First-principles data

crystal & system & functional & remark & result \\
\hline
Al at the Σ17 (410)[001] symmetric tilt grain boundary in fcc Cu & 1.26 solute atoms per nm² & DFT (r2SCAN) & this method missed its lab check & segregation energy at the most stable site, relative to the most stable site in bulk Cu (negative = bound) -0.16 eV \\
Al diffusion along the coincidence interface of Cu(111) with β-Si3N4(0001) & matched at 9:1 surface cells, rotated by 0°, Si3N4 strained by -0.3% and -0.3% & RPBE & the same calculation in r2SCAN missed its lab check; an idealized interface & segregation energy relative to the most stable site in bulk Cu (negative = favourable) -0.34 eV \\